1. Ga2Mg2S5, two-dimensional structure: HSE06+D3 ionization potential 6.08 eV
2. trigonal NiPt2PdSiGe (P3m1), superlattice, 3/3 stacking: BEEF-vdW (remark: doubtful: it includes the strain energy of another functional's geometry) formation energy per atom -0.42 eV atom⁻¹
3. Sc6Ru4FeCo (Pmma), 2 + 2 superlattice: HISS computed bandgap 0.00 eV
4. monoclinic AlGaZn2 (C2/m): GGA-PBEsol formation energy per atom 0.03 eV atom⁻¹
5. tetragonal FeVTa2 (P4/mmm): GGA-PBEsol net magnetic moment μ 0.05 μB per atom
6. trigonal Ti6CN2 (P-31m): HSE computed bandgap 0.00 eV
7. Zr6FeSe2 (P-62m): rVV10 formation energy per atom -0.63 eV atom⁻¹
8. hexagonal GaZnTi (P63/mmc): r²SCAN+D3(BJ)-ATM mean atomic volume 14.9 A^3/atom
9. D03 GaFe3: GGA-PBEsol net magnetic moment μ 1.47 μB per atom
10. orthorhombic Cu3Zn3Au2 (Pmmn), superlattice, 2/2 stacking: PET-OMat-S (machine-learned potential) incompressibility 116 GPa
11. trigonal Cu2Pd3Mg (P-3m1): DFT-LDA (remark: doubtful: it includes the strain energy of another functional's geometry) formation energy per atom -0.35 eV atom⁻¹
12. rhombohedral In2Se (R-3m): r²SCAN computed bandgap 0.00 eV